Simulation summary

crystal & space group & method & volume per atom [Å³/atom] \\
\hline
Bi4As3Se & #6 & HSE & 28.0 \\